Crystal, Symmetry, Functional, Remark, Mixing energy relative to Bi2SnO5 and Bi2SiO5 in the Cmc21 structure [meV atom⁻¹]
Bi4SnSiO10, Cm, MACE-MPA-0 (machine-learned potential), doubtful: the cell and its end members may not have kept one structure, 5.006